DFT results

formula & method & result \\
\hline
Σ5(310) Ag bicrystal with B and C at the boundary & our DFT code (PBE) & grain boundary energy per unit area -1.23 J/m^2; interface separation work (W_sep) 1.24 J/m^2; grain boundary excess volume per unit area 0.695 angstrom \\
Σ5(310) Co bicrystal with B and W at the boundary & GGA-PBE & grain boundary energy per unit area -0.621 J/m^2; interface separation work (W_sep) 4.97 J/m^2; segregation energy ΔE_seg for the least favourably bound solute atom -0.783 eV; grain boundary excess volume per unit area 1.01 angstrom \\
Al Σ5(210) with Cu and Sc & GGA-PBE & grain boundary energy per unit area -0.007 J/m^2; solute segregation energy -0.620 eV per solute; segregation energy ΔE_seg for the least favourably bound solute atom -0.636 eV; grain boundary excess volume per unit area 1.07 angstrom \\
Al Σ5(310) grain boundary with two Co atoms & VASP (PBEsol) & grain boundary energy per unit area -0.179 J/m^2; interface separation work (W_sep) 2.28 J/m^2; grain boundary excess volume per unit area 0.843 angstrom \\